compound, space group, functional, calculated E_g [eV], experiment
zinc-blende GaN, F-43m, DD-r2SCANH, 3.3, "band gap 3.3 eV (zincblende, 0 K, direct)"
trigonal NbTa2SiC4, No. 156, r²SCAN, 0.0, -